DFT results

* polar orthorhombic (Pca21) HfO2 with Ce on 6.25% of the cation sites, (111) film at +3% biaxial strain, one quasi-random Hf30Ce2O64 cell, uniform polarization reversal with oxygen crossing the cation planes, through Pbcm: LDA (remark: the same calculation in r2SCAN+rVV10 missed its lab check; real films switch at far lower fields) intrinsic coercive field from the path's steepest slope (forward) 19.7 MV/cm, intrinsic coercive field from the path's steepest slope (backward) 19.6 MV/cm
* polar orthorhombic (Pca21) Hf0.5Zr0.5O2 with Co on 6.25% of the cation sites and compensating vacancies on 3.12% of the O sites, stress-free, one quasi-random Hf15Zr15Co2O62 cell, uniform polarization reversal with oxygen crossing the cation planes, through Pbcm: r2SCAN+rVV10 (remark: this method missed its lab check; real films switch at far lower fields) intrinsic coercive field from the path's steepest slope (forward) 20.1 MV/cm, intrinsic coercive field from the path's steepest slope (backward) 13.1 MV/cm